Computed values

Task: estimate the DD-PBE0 on r2SCAN+rVV10 geometries result for rutile TiO₂ with 2 Al_Ti and 1 V_O per 8-f.u. cell (lowest arrangement found, (100) film at -1% biaxial strain, space group P1) (remark: not checked against measurements).
Answer: computed electronic band gap 3.78 eV

Q: What does transition-state theory on ωB97M-V//PBE0-D3(BJ) give for the gas-phase reaction GeH3(OMe) → GeH4 + HCHO (remark: not checked against measurements; a structure keeps a stray imaginary mode)?
A: The log10 of the first-order rate coefficient at the high-pressure limit, in s⁻¹, at 200 °C is -18.1, the log10 of the first-order rate coefficient at the high-pressure limit, in s⁻¹, at 300 °C is -12.7 and the log10 of the first-order rate coefficient at the high-pressure limit, in s⁻¹, at 400 °C is -8.9.

Task: estimate the ωB97M-V//ωB97X-D3(BJ) result for the gas-phase DEA reaction CHF₂CF₂ + e⁻ → C₂F₄ + H⁻ (parent molecule: 1,1,2,2-tetrafluoroethyl radical) (remark: not checked against measurements).
Answer: 0 K thermochemical threshold energy 1.31 eV

Task: estimate the ωB97M-V//ωB97X-D3(BJ) result for the gas-phase formation of SiH(CH₃)₃ and CH₃SiH₂SiH₃ from Si(CH₃)₄ and Si₂H₆ via ligand exchange (remark: not checked against measurements).
Answer: ΔH_rxn at 298 K 7.7 kJ/mol, reaction Gibbs free energy (T = 100 °C, p = 1 bar) -2.9 kJ/mol, reaction Gibbs free energy (T = 200 °C, p = 1 bar) -5.4 kJ/mol, reaction Gibbs free energy (T = 300 °C, p = 1 bar) -7.9 kJ/mol and reaction Gibbs free energy (T = 400 °C, p = 1 bar) -10.3 kJ/mol

Q: What does LC-ωPBE-D3(BJ)/SMD//B3LYP-D4 give for HF attack on a Ge(SiH₃)(OH)₂-SiH₃ cluster representing SiGe with Ge–Si bond rupture in aqueous medium (3 further explicit waters, etchant at 1 mol/L, associative path) (remark: this method missed its lab check)?
A: The ΔG(separated reactants → reactant complex) at 25 °C is 14.8 kJ/mol, the Gibbs free energy at 25 °C of adduct intermediate Int1 referenced to the infinitely separated reactants is 55.9 kJ/mol, the ΔG_TS2 relative to the free reactants (Ge-Si breaking, T = 25 °C) is 162.8 kJ/mol, the Gibbs energy of the 2nd intermediate with respect to the infinitely separated reactants at 25 °C (bond ruptured, new group attached to the centre) is 154.8 kJ/mol and the ΔG of the product complex vs. separated reactants (25 °C) is -13.9 kJ/mol.

Q: What does LAK on r2SCAN geometries give for an O atom (neighbours Ga at 1.83 Å (which has 4 O), Zn at 1.97 Å (4 O), Zn at 2.04 Å (4 O), In at 2.41 Å (5 O); 2.52 Å from the defect) at interstitial H (charge -1; as H on metal; nearest metals In at 1.9 Å, Zn at 2.1 Å, Ga at 2.1 Å, Zn at 2.3 Å and In at 3.1 Å) in amorphous InGaZnO4 (remark: such values missed their lab check; a learned potential made the glass; usually not the lowest form at this charge)?
A: The ¹⁷O NMR quadrupolar coupling parameter C_Q is -3.04 MHz and the asymmetry parameter η of the electric field gradient tensor is 0.76.

Task: estimate the r2SCAN+rVV10 result for a surface O atom (bonded to H and 2 Al; donating an H bond to O; 2.5 Å below the adsorbate-free surface's top heavy atom) beside reacted AlMe3 (split into C2H6Al (on O) and CH3 (on Al)) on amorphous Al2O3 with 7.2 OH per nm² (coverage 0.90 per nm²) (remark: one small patch, and a learned potential made the glass; the surface is metastable, as it has a lower form; other products may be lower).
Answer: length of the O–H bond 1.00 Å, length of the O–Al bond 1.80 Å and H···O hydrogen-bond length (as donor) 1.77 Å

Task: estimate the rev-vdW-DF2 result for the RhHF₅ adsorbate on Rh(111) (remark: this method missed its lab check).
Answer: E_form (ref. Rh(s), HF(g), H₂(g)) 2.25 eV